compound & symmetry & system & theory & result \\
\hline
Al₂Co₂Ti & - & (100)-cut slab, thickness of about 11 Å, with substitution of the outermost Al by Ru & GGA-PBEsol & density of states within about 0.2 eV of the Fermi energy 1.034 states/eV per atom; spin polarization near EF -11.66 %; maximum local spin moment 1.336 μB \\
CuRu (112̄0) & P6̄m2, no. 187 & 5.2 Å thin film & SOGGA & density of states within about 0.2 eV of the Fermi energy 1.307 states/eV per atom \\
CuNiZr₂ (001) & P2₁/m, no. 11 & 11.9 Å thin film & GGA-PBEsol & density of states within about 0.2 eV of the Fermi energy 1.061 states/eV per atom \\
CoAgCu4 & P4mm & (110) surface, 7.3 Å film & r²SCAN & density of states within about 0.2 eV of the Fermi energy 0.415 states/eV per atom; maximum local spin moment 2.010 μB \\